Calculated properties

A (001) film of Ca3Ni4In4 (about 8 Å thick (on the ordered crystal's own axes), with Tl for the outermost In) was studied in DFT-r2SCAN, where its near-Fermi-level density of states (DOS, window half-width ≈ 0.2 eV) equals 0.688 states/eV per atom.
The (10-11) surface of Pd3Sn4 [R-3m] (11.0 Å film) was studied in mTASK, where its near-Fermi-level density of states (DOS, window half-width ≈ 0.2 eV) equals 0.363 states/eV per atom.
Within DFT-PBEsol, the (100) surface of Ba3Sr2Ca [Cmmm] (13.3 Å film) (remark: doubtful) is found to have a near-Fermi-level density of states (DOS, window half-width ≈ 0.2 eV) of 1.266 states/eV per atom.
Within r²SCAN-L, BaRhPdSb₂ [P4/nmm] is found to have a near-Fermi-level density of states (DOS, window half-width ≈ 0.2 eV) of 0.570 states/eV per atom.
The (010) surface of Y2CoSi2 [C2/m] (6.1 Å film) was studied in DFT-r2SCAN, where its near-Fermi-level density of states (DOS, window half-width ≈ 0.2 eV) equals 0.517 states/eV per atom, its spin polarisation in the vicinity of the Fermi level equals -17.84 % and its maximum site-projected spin moment equals 1.516 Bohr magnetons.
The (110) surface of WIrCo₂ [Cmcm] (film thickness 9.1 Å) was studied in DFT-r2SCAN, where its near-Fermi-level density of states (DOS, window half-width ≈ 0.2 eV) equals 0.660 states/eV per atom, its spin polarisation in the vicinity of the Fermi level equals -9.95 % and its maximum site-projected spin moment equals 1.527 Bohr magnetons.
The (10-10) surface of HfCuZn [P-62m] (11.7 Å film) was studied in r²SCAN+SOC, where its near-Fermi-level density of states (DOS, window half-width ≈ 0.2 eV) equals 0.753 states/eV per atom.
A (110) surface slab of Ba₂MgAu (roughly 8 angstroms thick, using the ordered phase's crystallographic axes, outermost gold atoms replaced by silver) was studied in DFT-r2SCAN, where its near-Fermi-level density of states (DOS, window half-width ≈ 0.2 eV) equals 1.063 states/eV per atom.
Within DFT (LDA), WRuB₄ [P6̄m2] is found to have a near-Fermi-level density of states (DOS, window half-width ≈ 0.2 eV) of 0.323 states/eV per atom.
Within DFT-HSE06, Mg₄In₃Ga₂ [C2/m] is found to have a near-Fermi-level density of states (DOS, window half-width ≈ 0.2 eV) of 0.363 states/eV per atom.
The (112̄0) surface of LaY₄Al₂ [R3̄m] (film thickness 8.0 Å) was studied in r²SCAN+SOC, where its near-Fermi-level density of states (DOS, window half-width ≈ 0.2 eV) equals 1.242 states/eV per atom.
Within DFT-PBEsol, the (0001) surface of Co₂Si₃ [P3̄m1] (film thickness 4.6 Å) (remark: doubtful: a missing or small moment may come from starting with too little spin, or none) is found to have a near-Fermi-level density of states (DOS, window half-width ≈ 0.2 eV) of 0.696 states/eV per atom.
The (110) surface of Ti₂Nb₂CN₃ [P4/mmm] (film thickness 8.6 Å) was studied in HISS, where its near-Fermi-level density of states (DOS, window half-width ≈ 0.2 eV) equals 0.293 states/eV per atom.
The (11-20) surface of Cu7Al [R-3m] (5.2 Å film) was studied in DFT-r2SCAN (remark: doubtful: the k-mesh, or the interpolation on it, may be too coarse), where its near-Fermi-level density of states (DOS, window half-width ≈ 0.2 eV) equals 0.331 states/eV per atom.
The (100) surface of CaScPt₂Al [I4̄m2] (film thickness 10.4 Å) was studied in DFT-r2SCAN, where its near-Fermi-level density of states (DOS, window half-width ≈ 0.2 eV) equals 0.530 states/eV per atom.
Within DFT-PBEsol, the (010) surface of PdIn₂ [Fddd] (film thickness 7.4 Å) is found to have a near-Fermi-level density of states (DOS, window half-width ≈ 0.2 eV) of 0.443 states/eV per atom.
Within optB88-vdW, an atomically thin sheet of Hf₃Ta₂Se₁₀ [C2/m] (2-layer stack) is found to have a near-Fermi-level density of states (DOS, window half-width ≈ 0.2 eV) of 0.348 states/eV per atom.
The (101̄0) surface of MoNi₃ [P6₃/mmc] (film thickness 8.7 Å) was studied in DFT (LDA), where its near-Fermi-level density of states (DOS, window half-width ≈ 0.2 eV) equals 0.928 states/eV per atom.
The (001) surface of Ti₃MoPt [Cmcm] (film thickness 4.4 Å) was studied in DFT-HSE06, where its near-Fermi-level density of states (DOS, window half-width ≈ 0.2 eV) equals 0.683 states/eV per atom.
The (110) surface of CaAuZn3 [Cmcm] (10.2 Å film) was studied in DFT-r2SCAN, where its near-Fermi-level density of states (DOS, window half-width ≈ 0.2 eV) equals 0.430 states/eV per atom.
The (100) surface of Sr₆MgAg [I4/mmm] (film thickness 8.6 Å) was studied in BLYP, where its near-Fermi-level density of states (DOS, window half-width ≈ 0.2 eV) equals 0.919 states/eV per atom.
The (0001) surface of RhPt₃Sb₈ [R3̄] (film thickness 11.1 Å) was studied in DFT-PBEsol, where its near-Fermi-level density of states (DOS, window half-width ≈ 0.2 eV) equals 0.479 states/eV per atom.
Within DFT-PBEsol, the (001) surface of Sc5Sb4Te [I4/m] (11.6 Å film) is found to have a near-Fermi-level density of states (DOS, window half-width ≈ 0.2 eV) of 0.249 states/eV per atom.
Within BEEF-vdW, the (010) surface of LaCo₂Ga₅ [Immm] (film thickness 17.1 Å) is found to have a near-Fermi-level density of states (DOS, window half-width ≈ 0.2 eV) of 0.545 states/eV per atom.